Calculated properties

| Crystal | Symmetry | System | Theory | Remark | Result | measured |
|---|---|---|---|---|---|---|
| CZGeSe | Fmm2, #42 | - | r²SCAN | - | lowest photon energy hν with α ≥ 10 μm⁻¹ 1.246 eV; optical reflectivity at a wavelength of 589 nm 24.27 %; RI at 589 nm 2.725; imaginary part of the refractive index at 589 nm 0.720; RI at 193 nm 2.368; imaginary part of the refractive index at 193 nm 1.700 | - |
| Mg4LaIr2 | P42/mnm | (100) surface, 4.2 Å film | HSE06 | - | computed band gap Eg 0.00 eV | - |
| sodium wolframate | R-3, #148 | - | r²SCAN | - | ρ_calc 3.832 g/cm³; average nearest-neighbour interatomic distance 1.914 angstrom; unit cell dimension a 15.74 angstrom; c-axis lattice parameter 10.68 angstrom; average bond length from Na to its 4 closest atoms 2.278 angstrom | - |
| Heusler Fe2MnGe | - | (1 1 0) face, film thickness 4.0 Å | r2SCAN+SOC | - | work function φ 4.31 eV | - |
| NbVO4 | Pbcn, #60 | (0 1 0) face, film thickness 17.2 Å | PBEsol | - | net spin moment 0.33 μB/atom | - |
| Sn2Au2PdSb2 | C2/m, #12 | (1 1 0) face, film thickness 7.9 Å | HSE06 | - | electronic DOS in a window of about ±0.2 eV centered on the Fermi energy 0.261 states/eV per atom | - |
| Nb4N5 | I4/m, #87 | C at the N position (C(N)) (5-fold site), 1 in every 20 substituted | r²SCAN | - | substitution energy 1.60 eV | - |
| Ti6GeSi2 | P-62m, #189 | (10-10) face, film thickness 17.8 Å | HSE06 | - | computed band gap Eg 0.00 eV | - |
| Al2Ni4Si5Ge | P1, #1 | - | HSEsol+SOC | - | electronic DOS in a window of about ±0.4 eV centered on the Fermi energy 0.161 states/eV per atom | - |
| GaInHf4N2 | P-6m2, #187 | (11-20) face, film thickness 4.8 Å | PBEsol | - | computed band gap Eg 0.00 eV | - |
| NiLa2N2 | Fmmm, #69 | - | PET-OMat-S (machine-learned potential) | - | bulk modulus 108 GPa | - |
| alpha-strontium metatantalate | - | - | r2SCAN+D3(BJ)-ATM | - | computed largest energy gap near the Fermi level 3.797 eV; computed HOMO-LUMO gap 3.797 eV | band gap = 4.4 eV (orthorhombic) |
| VGa4O8 | C2/m, #12 | - | r2SCAN50 | doubtful | computed largest energy gap near the Fermi level 7.577 eV | - |
| VZnO3 | Pnma, #62 | (0 0 1) face, film thickness 7.5 Å | PBEsol | - | max. atomic spin moment ms 1.332 μ_B | - |
| SnPb2Mg2S5 | C2/m, #12 | Al at the Mg position (Al(Mg)), 1 in every 6 substituted | r²SCAN | - | unit cell dimension a 6.726 angstrom; b 3.872 angstrom; c-axis lattice parameter 17.30 angstrom; mean dopant-site bond length (CN = 6) 2.495 angstrom; per-atom volume change ΔV/V0 -0.930 % | - |
| Pb2Ti6O | P-3m1, #164 | (10-10) face, film thickness 5.1 Å | r²SCAN | - | electronic DOS in a window of about ±0.2 eV centered on the Fermi energy 1.196 states/eV per atom | - |
| EuCsS2 | R-3m, #166 | (11-20) face, film thickness 4.1 Å | PBEsol | doubtful: the gap is so narrow that the bands may be crossed or inverted | computed band gap Eg 0.03 eV | - |
| Ni5Si3 | P63/mcm, #193 | neutral Ni vacancy (V(Ni)) (5-fold site), 32-atom supercell, Ni-rich conditions | r²SCAN | - | defect formation energy 1.07 eV | - |
| WNb4C2N3 | P-6m2, #187 | neutral Nb-on-W antisite defect (Nb(W)), 40-site supercell, all Δμ = 0 relative to the elemental phases | HSE06 | doubtful: it includes the strain energy of another functional's geometry | defect formation energy -2.16 eV | - |
| Sc5Si2Sb | Fmmm, #69 | neutral Sc vacancy (V(Sc)) (4-fold site), calculated in a cell of 32 atoms | MS-B86bl | - | electronic DOS in a window of about ±0.4 eV centered on the Fermi energy 1.028 states/eV per atom | - |
| Tl4C2Se5S | P1 | - | mBEEF | doubtful: it includes the strain energy of another functional's geometry | E_f 0.01 eV atom⁻¹ | - |
| PtZrSi | P-62m, #189 | - | HSE12 | - | computed band gap Eg 0.00 eV | - |
| Ta10Nb3 | P-1 | neutral Ta vacancy (next to 8 Ta), 26-atom cell, Ta-rich | MACE-MPA-0 (machine-learned potential) | - | defect formation energy 2.80 eV | - |
| Fr5Br2I3 | C2/m | - | PET-MAD-S 1.6 (machine-learned potential) | - | E_f -1.85 eV atom⁻¹ | - |
| BiAgBa | P4/nmm, #129 | (1 0 0) face, film thickness 7.5 Å | HSE06 | - | electron affinity (EA) 3.02 eV | - |
| BiIn2NaI6 | R3, #146 | neutral I vacancy (V(I)) (site 1 of 2), 30-site supercell, all Δμ = 0 relative to the elemental phases | SCAN+rVV10 | doubtful: it includes the strain energy of another functional's geometry | defect formation energy 2.29 eV | - |
| AlIn3Sb4 | Amm2, #38 | - | r²SCAN | - | computed largest energy gap near the Fermi level 0.440 eV; computed HOMO-LUMO gap 0.440 eV | - |
| Cs2KMoBr6 | Fm-3m | - | HSE06 | - | harmonic average of the effective mass of holes over crystal directions 2.853 m0; max. atomic spin moment ms 2.556 μ_B | - |
| Cd5Mg3Te8 | Pm, #6 | neutral Mg vacancy (V(Mg)) (site 2 of 3), 32-site supercell, all Δμ = 0 relative to the elemental phases | LDA | doubtful: it includes the strain energy of another functional's geometry | defect formation energy 3.85 eV | - |
| TiMg | P4/nmm, #129 | Mn at the Mg position (Mn(Mg)), 1 in every 18 substituted | HSE12s | - | electronic DOS in a window of about ±0.4 eV centered on the Fermi energy 0.358 states/eV per atom; spin polarization around the Fermi energy -15.10 %; max. atomic spin moment ms 4.680 μ_B | - |
| TiNb4TaC6 | P1 | neutral Nb vacancy (site 1 of 4), 36-atom cell, from the pure elements | r2SCAN+SOC | doubtful: it includes the strain energy of another functional's geometry | defect formation energy 4.87 eV | - |
| AlCoMn2 | F-43m, #216 | - | TASK | doubtful: the moment doesn't fit the electron count, so bands are partly filled on this k-mesh | max. atomic spin moment ms 3.782 μ_B | - |